First-principles data

formula & symmetry & functional & result \\
\hline
V3(PO4)2 & R-3m & HSE06 & calculated least direct gap 3.81 eV; density 4.27 g/cm³; energy above competing phases 61 meV/atom \\
orthorhombic Ag2O3 (silver oxide) & Fdd2 & HSE06 & calculated least direct gap 1.96 eV; calculated band gap with spin-orbit coupling 1.71 eV \\